compound  space group  case  method  remark  result
monoclinic Rh-Pt-Bi compound RhPt₂Bi₄(0 0 1) surface  C2/m, #12  d_slab = 12.1 Å  MS1  -  vacuum work function 4.23 eV
cubic potassium titanium ruthenium oxide K₂TiRuO₆  Fm-3m, #225  neutral titanium vacancy defect, pure-element reservoirs, 40-atom supercell  DFT (PBEsol)  -  ΔEf 10.67 eV
rhombohedral platinum palladium germanide Pt₂PdGe₄(11-20) surface  R-3m, #166  d_slab = 6.0 Å  AM05  doubtful: it includes the strain energy of another functional's geometry  surface energy per unit area 1.04 J/m²
cubic Ca-Pt-Pd compound Ca₂PtPd  Fm-3m, #225  -  r²SCAN+SOC  -  DOS within ~0.4 eV of EF 0.254 states/eV per atom
orthorhombic Np-Al compound NpAl₄(1 0 0) surface  Imma, #74  d_slab = 6.6 Å  DFT (PBEsol)  not the ground state; doubtful  DOS within ~0.2 eV of EF 1.883 states/eV per atom; spin polarization around the Fermi energy 70.99 %
Y6GaTe5  C2/m  (010) surface, 19.2 Å film  MS1  -  vacuum work function 2.82 eV
A15 NiV₃  -  -  HSE12s  -  DOS within ~0.4 eV of EF 0.862 states/eV per atom
monoclinic Y-In compound Y₅In₃  C2/c, #15  zirconium replacing yttrium (6-fold site), 1-in-20 replacement  r²SCAN+D3(BJ)-ATM  doubtful: the average over energy may be far from the value at the Fermi level itself, and can even change the other way  DOS within ~0.4 eV of EF 0.797 states/eV per atom
Ba2CuO4  I4/mmm  -  vdW-DF3-opt2  -  DOS within ~0.4 eV of EF 0.649 states/eV per atom
Sc2HfIr2  P-3m1  -  PET-OMAD-S (machine-learned potential)  -  enthalpy of formation -0.84 eV atom⁻¹
monoclinic strontium palladium phosphide SrPd₃P  C2/m, #12  -  HSE12s  -  DOS within ~0.4 eV of EF 0.345 states/eV per atom
Ba2HfS2Se2  I4/mmm  -  TASK  doubtful  directionally averaged hole effective mass (harmonic mean) 0.922 m_e